[rMS-RPBEl] Ta4NbMo3 (space group Pmmm), neutral Ta vacancy (next to 6 Mo, 2 Nb and 6 Ta), 32-atom cell: N(E) within ~0.4 eV of E_F = 0.931 states/eV per atom
[DFT (PBEsol)] As1 Os1 Zr1 (space group P31m), Sb_As (next to 6 Os and 3 Zr), on 1 of 9 sublattice sites (remark: doubtful: the cells may differ in a second way, such as a distortion that only some of them made, so their differences needn't come from the stated change): N(E) within ~0.4 eV of E_F = 0.469 states/eV per atom
[DFT (r2SCAN)] Ga1 In1 S1 Te1, Co_Ga in a sheet, on 1 of 9 sublattice sites: cell parameter a = 3.913 Å, thickness between the outermost atoms = 5.177 Å, average nearest-neighbor distance at the 4-coordinate dopant site = 2.458 Å, per-atom area change ΔA/A_0 = -2.715 %
[hybrid DFT (HSE06)] Ag1 Al3 Ge2 La3 (space group P-62m), (10-10) slab, 12.6 Å thick film: workfunction = 2.39 eV
[DFT (r2SCAN)] Cr2 Mo1 W3 (space group P4/mmm), (110) slab, 8.6 Å thick film: surface energy per unit area = 3.36 J m⁻²
[TM] Pd2 Pt1 Sc5 (space group Fmmm): N(E) within ~0.4 eV of E_F = 1.123 states/eV per atom
[r2SCAN+SOC] Sc2PBi (space group R-3m): formation energy per atom = -1.24 eV atom⁻¹
[hybrid DFT (HSE06)] C6 Ca1 (space group P63/mmc): N(E) within ~0.4 eV of E_F = 0.180 states/eV per atom, Voigt–Reuss–Hill shear modulus = 103.9 GPa, aggregate Young's modulus Y (VRH) = 256.6 GPa, C11 = 761.8 GPa, C12 = 95.50 GPa, C13 = 42.20 GPa
[SCAN+rVV10] Ag2In2GeSe6 (space group Cc), neutral Ag vacancy (site 1 of 2), 44-atom cell: calculated maximum gap around the Fermi energy = 0.956 eV, calculated ε(lowest unoccupied) − ε(highest occupied) = 0.000 eV; vs measured: undoped Ag2In2GeSe6 (Cc): optical gap = 1.59 eV (single crystal, 200 K)
[PET-OMat-S (machine-learned potential)] Cu3 Ir4 Pd1 (space group C222): polycrystalline transverse sound velocity = 2.372 km/s, θ_D from elastic constants = 330.9 K
[DFT (r2SCAN)] Al1 Ge4 Pt3 Y2 (space group P-4m2): cell parameter a = 4.052 Å, lattice constant c = 11.14 Å
[DFT (r2SCAN)] C2 Cr1 N2 Ti3 (space group P4mm), V_C (q = 0) (next to 1 Cr and 5 Ti), supercell of 32 atoms: mean outward NN displacement Δr around the defect = 0.079 Å, maximum change in position of a host atom = 0.133 Å
[hybrid DFT (HSE06)] FeCoNi3 (space group I4mm), (110) surface, 5.2 Å film: calculated electronic band gap = 0.00 eV
[DFT (PBEsol)] Mg1 O3 Zn2 (space group P-3m1), V_Zn (q = 0) (site 2 of 2), supercell of 48 atoms: total magnetization of the cell = 1.906 μ_B, largest local magnetic moment (spin contribution) = 0.168 μ_B
[HSE06+D3(BJ)] Re2 S3 Se1 (space group P-1): calculated electronic band gap = 1.63 eV
[r2SCAN+SOC] La2Pd5P2 (space group P4/mmm): N(E) within ~0.4 eV of E_F = 0.284 states/eV per atom